Calculated properties

We ran vdW-DF-cx on 1T-Nb2CS2 (space group P-3m1) and found that its ΔHf is -1.01 eV atom⁻¹.
We ran DD-RSH-CAM with spin-orbit coupling on Hg₃ZnAu₈O₁₆ (space group P-4, no. 81) and found that its computed band-gap energy is 2.88 eV.